Computed values

HSE06 at r2SCAN's lattice predicts that the Si-Ta pair (Si_Zr–Ta_Zr) in monoclinic zirconia (P21/c, No. 14) (C1-symmetric defect with net charge +1) has a mean distance from Si to 3 O neighbours (for the defect's Si) of 1.657 Å.

RPBE at r2SCAN's lattice gives C on O's site next to Si on Ga's site in beta-Ga2O3 (C2/m) (charge -1, at a 4-fold site of O and a 4-fold site of Ga, Cs symmetry) a mean distance from Si to 3 O neighbours (for the defect's Si) of 1.694 Å and a bond length C-Si (at the defect) of 1.760 Å.

RPBE at r2SCAN's lattice gives the N-Si pair (N_O–Si_La) in hexagonal lanthanum oxide (P-3m1, No. 164) (charge state +2, 4-fold coordinated O site, C1 symmetry) a mean distance from Si to 3 O neighbours (for the defect's Si) of 1.678 Å and a bond length N-O (at the defect) of 1.535 Å.